Calculated properties

Cobalt-site chromium in CoSi2 (Fm-3m) was studied in optB86b-vdW on r2SCAN geometries, where its atomic magnetic moment of chromium equals 1.31 Bohr magnetons.
An added Cr atom in NiSi (Pnma) (having taken the site of one Ni, which it pushed off) was studied in optB86b-vdW on r2SCAN geometries, where its atomic magnetic moment of chromium equals 0.68 Bohr magnetons.
Aluminum-site chromium in AlTiN2 (I41/amd) (an ordered alloy) was studied in PBEsol on r2SCAN geometries, where its atomic magnetic moment of chromium equals 1.21 Bohr magnetons.
Within optB86b-vdW on r2SCAN geometries, Cr on W's site in W2C (P-31m) is found to have an atomic magnetic moment of chromium of 1.27 Bohr magnetons.
Within PBEsol on r2SCAN geometries, vacancy-assisted chromium migration in Os (P63/mmc) (on Os's site, paired with a vacancy of Os) is found to have a magnetic moment of the chromium atom in the minimum-energy configuration of 0 Bohr magnetons.